{"formula": "ReTiSe4", "sg": "P-6m2", "xc": "PBE+D3(BJ)", "total magnetic moment per atom [μ_B/atom]": 0.09}